Calculated properties

compound & symmetry & case & functional & remark & result \\
\hline
CuHfP2 & P4/nmm, No. 129 & - & r²SCAN+rVV10 & - & N(E) within ~0.4 eV of E_F 0.257 states/eV per atom \\
AgZnGa & P3m1 & Al substituting for Ga, 1 in 9 & r²SCAN+SOC & doubtful & N(E) within ~0.4 eV of E_F 0.328 states/eV per atom \\
Ca2Pt3AlSi4 & C222, No. 21 & - & rev-vdW-DF2 & - & N(E) within ~0.4 eV of E_F 0.360 states/eV per atom \\
SrMg2Ag2Sn2 & R-3m & neutral Sn interstitial, 28-atom cell & MVS & - & N(E) within ~0.4 eV of E_F 0.227 states/eV per atom \\
MgZn3Ga2 & Immm, No. 71 & Sn at the Mg position (Sn(Mg)), on 1 of 6 sublattice sites & hybrid DFT (HSE06) & - & N(E) within ~0.4 eV of E_F 0.264 states/eV per atom \\
Y6PSe3S2 & C2/m, No. 12 & - & DFT (PBEsol) & - & N(E) within ~0.4 eV of E_F 0.370 states/eV per atom; G_H 48.59 GPa; E_Hill 123.6 GPa; Voigt-Reuss-Hill Poisson ratio ν_VRH 0.272; longitudinal sound speed in the polycrystalline material 5.336 km/s; transverse sound velocity v_t of the polycrystalline aggregate 2.988 km/s \\
HfTaPd6 & P63/mmc, No. 194 & neutral C interstitial defect (C(i)), 32-atom supercell & r²SCAN+D3(BJ) & - & N(E) within ~0.4 eV of E_F 0.325 states/eV per atom \\
Pd7Cu2 & P-31m & - & LDA (VWN) & - & N(E) within ~0.4 eV of E_F 1.372 states/eV per atom \\
Zn7Ga3 & P-1, No. 2 & neutral Zn vacancy defect (v(Zn)) (site 2 of 4), 30-atom supercell & HISS & doubtful & N(E) within ~0.4 eV of E_F 0.202 states/eV per atom \\
V3S5 & P-1, No. 2 & W at the vanadium position (W(V)) (site 2 of 4), on 1 of 12 sublattice sites & DFT (r2SCAN) & doubtful & N(E) within ~0.4 eV of E_F 0.376 states/eV per atom; spin polarization near E_F 32.43 %; total magnetic moment per cell 9.581 μB; maximum site-projected spin moment 1.740 μB \\
Ca2ScPt7P3 & I-4m2, No. 119 & - & optB88-vdW & - & N(E) within ~0.4 eV of E_F 0.327 states/eV per atom \\
Pt3NiCuAl7 & Amm2, No. 38 & neutral Al vacancy defect (v(Al)) (site 4 of 5), 24-atom supercell & WC & - & N(E) within ~0.4 eV of E_F 0.429 states/eV per atom \\